{"compound": "Si solute at the Σ13 (431)/[-111] symmetrical tilt grain boundary of bcc W", "system": "W substitutional site, 1.8 Å off the boundary plane, 1 solute/1.02 nm²", "method": "DFT (r2SCAN)", "remark": "this method missed its lab check", "segregation energy from a substitutional site in bulk W (negative if bound) [eV]": -0.82}
{"compound": "Cl segregated to the coincidence interface between W(001) and TiN(001)", "system": "A = 0.80 nm² per solute, coincidence lattice of 8:9 surface meshes, azimuthal rotation 45°, TiN strained by -0.2% and -0.2%", "method": "RPBE", "remark": "not checked against measurements; an idealized interface, with no sites tried inside the TiN", "segregation energy from a substitutional site in bulk W (negative if bound) (most stable site) [eV]": -3.65}